1. GdNb2B6 (P6/mmm): r²SCAN rigidity modulus 216 GPa, elastic modulus 498 GPa
2. trigonal Zn7Cs4Te5O24 (P312): r²SCAN+rVV10 rigidity modulus 21 GPa, elastic modulus 56 GPa
3. CaPtO3 (Cmcm): r²SCAN+rVV10 rigidity modulus 83 GPa, elastic modulus 215 GPa
4. orthorhombic VHgKO4 (Cmcm): r²SCAN rigidity modulus 16 GPa, elastic modulus 43 GPa
5. TlBiTe2 (R-3m): r²SCAN+rVV10 rigidity modulus 20 GPa, elastic modulus 51 GPa
6. hexagonal Re3N (P-6m2): r²SCAN rigidity modulus 221 GPa, elastic modulus 564 GPa
7. rhombohedral NbTiO2 (R-3m): GGA-PBE rigidity modulus 110 GPa, elastic modulus 285 GPa
8. orthorhombic RhSb (Pnma), without spin polarization: r²SCAN rigidity modulus 64 GPa, elastic modulus 167 GPa
9. orthorhombic Ni2Lu2Ge (Immm): r²SCAN rigidity modulus 44 GPa, elastic modulus 118 GPa
10. orthorhombic Zn2PbO4 (Imma): r²SCAN rigidity modulus 55 GPa, elastic modulus 147 GPa
11. orthorhombic Re2NbB6 (Cmcm): r²SCAN rigidity modulus 259.9 GPa, elastic modulus 612 GPa
12. tetragonal InAgAc2 (P4/mmm): r²SCAN rigidity modulus 20 GPa, elastic modulus 52 GPa